{"formula": "zincblende carborundum", "case": "substitutional Mn impurity at the Si site, 3C polytype, charge -2, spin 5/2, about Td symmetry, nucleus: Mn with 4 C at 2.06 Å, part of the defect and with the most spin", "xc": "HSE06", "remark": "transition-metal guests' couplings missed their lab check; the orbital term is left out, and may be large", "⁵⁵Mn A-tensor principal component (smallest in magnitude) [MHz]": -73.8, "intermediate-magnitude principal value of the ⁵⁵Mn hyperfine tensor [MHz]": -73.8, "⁵⁵Mn hyperfine matrix eigenvalue with the largest absolute value [MHz]": -73.8, "core-polarization (CP) term of the ⁵⁵Mn isotropic HFCC [MHz]": -205}
{"formula": "wurtzite GaN", "sg": "P63mc", "case": "Mn on Ga's site next to a vacancy of Ga, charge 0, spin 5/2, about Cs symmetry, nucleus: Mn with 4 N at 1.72 to 1.98 Å, part of the defect and with the most spin", "xc": "HSE06", "remark": "transition-metal guests' couplings missed their lab check; may be spin-contaminated; the orbital term is left out, and may be large", "⁵⁵Mn A-tensor principal component (smallest in magnitude) [MHz]": -14.4, "intermediate-magnitude principal value of the ⁵⁵Mn hyperfine tensor [MHz]": -44.9, "⁵⁵Mn hyperfine matrix eigenvalue with the largest absolute value [MHz]": -124, "core-polarization (CP) term of the ⁵⁵Mn isotropic HFCC [MHz]": -156}
{"formula": "tetragonal hafnium(IV) silicate", "sg": "I41/amd, tetragonal", "case": "substitutional Mn impurity at the Hf site, charge +1, spin 2, about Cs symmetry, nucleus: Mn with 6 O at 1.89 to 2.10 Å, part of the defect and with the most spin", "xc": "HSE06", "remark": "transition-metal guests' couplings missed their lab check; the ground state is unsure; the orbital term is left out, and may be large", "⁵⁵Mn A-tensor principal component (smallest in magnitude) [MHz]": -96.7, "intermediate-magnitude principal value of the ⁵⁵Mn hyperfine tensor [MHz]": -108, "⁵⁵Mn hyperfine matrix eigenvalue with the largest absolute value [MHz]": -110, "core-polarization (CP) term of the ⁵⁵Mn isotropic HFCC [MHz]": -202}